DFT results

LDA run on SrAgAs in P63/mmc, +1.2% uniaxial strain along [1-100] finished: E_strained − E_unstrained = 1.055 meV per atom, uniaxial stress (tension positive) = 1.367 GPa
SevenNet-l3i5 (machine-learned potential) run on Ag3Au5 in I4/mmm finished: min. optical phonon freq. at Γ (imag. as negative) = 54.52 cm^-1
PBE+D3(BJ) run on ordered InTe0.25Se0.25S0.5 in P3m1, biaxially strained by -1.5% in the (0001) plane finished: average volume per atom = 28.6 A^3/atom
PBEsol run on ordered Cd0.25Zn0.75S0.75Se0.25 in R3m, uniaxial [0001] strain of -1.5% finished: average volume per atom = 21.2 A^3/atom
HSE06@PBE run on KMgN2Y in P-4m2, pressurized to 3 GPa finished: calculated bandgap = 2.30 eV
WC run on HgMnSSe in P3m1, with the lattice vectors of HgZnSSe finished: calculated bandgap = 0.00 eV
PET-OMat-S (machine-learned potential) run on HfMo2V in P2/m finished: E_form = 0.04 eV/atom
HSE06 run on GeS, sheet, on the lattice of GeSe finished: E_vac − E_CBM = 3.34 eV
rSCAN run on Ba2O9SrTi3 in Amm2 finished: calculated bandgap = 2.40 eV
AM05 run on CGa2S in R3m, uniaxial [0001] strain of -1% finished: average volume per atom = 16.0 A^3/atom
PBE run on Nb2CN in Pmmm, +1.5% uniaxial strain along [010] finished: average volume per atom = 11.1 A^3/atom
PBEsol run on AuCuNiZn in F-43m, with the lattice vectors of PdNiAuZn finished: total magnetic moment per atom = 0.00 μB/atom
PBE+U run on As2CrO9Sr2 in P21/m finished: unit-cell edge length a = 8.372 angstrom, b = 5.848 angstrom, unit-cell edge length c = 9.055 angstrom, ∠(a, c) of the conventional cell = 114.6 °
r2SCAN run on ordered Ge0.5Si0.5O2 in F-43m, with the lattice vectors of SnSiO4 finished: electron effective mass = 0.38 m_0
PBEsol run on C3Ta2Zr in C2/m finished: density of states N(E) averaged over approximately EF ± 0.4 eV = 0.287 states/eV per atom
PET-OMAD-S (machine-learned potential) run on AgCu5Sn2 in Pm finished: bulk modulus = 109 GPa
TPSS run on Ga2O6Zn3 in R3m finished: electron effective mass = 0.17 m_0
PBEsol run on Ag5NiSn2 in Pm, biaxially strained by +1% in the (100) plane, cell otherwise fixed finished: avg. NN distance rNN = 2.819 angstrom, shortest Sn–neighbor distance in the first coordination shell = 2.765 angstrom, maximum first-shell Sn–neighbour separation r_max = 3.122 angstrom
PET-OMat-S (machine-learned potential) run on BaMnSb2 in I4/mmm, biaxially strained by +1% in the (001) plane, cell otherwise fixed finished: E_strained − E_unstrained = 1.273 meV per atom, average in-plane normal stress (+ tensile, − compressive) = 0.640 GPa
PBEsol run on chalcopyrite CuInSe2 in I-42d, biaxially strained by +1.5% in the (001) plane, cell otherwise fixed finished: avg. NN distance rNN = 2.477 angstrom, shortest Se–neighbor distance in the first coordination shell = 2.422 angstrom, maximum first-shell Se–neighbour separation r_max = 2.642 angstrom
PBE run on ordered ZnS0.5Se0.5 in P-4m2 finished: E_form = -0.73 eV/atom
PBEsol run on As2Ga2InSb in I-4m2 finished: average volume per atom = 26.5 A^3/atom
PBE run on GeSe, sheet, -2% biaxial strain in its plane (remark: without LO-TO splitting) finished: highest phonon wavenumber at q = 0 (without LO–TO splitting) = 225 cm^-1
PBEsol run on BiGa2InSb2 in P3m1 finished: calculated bandgap = 0.00 eV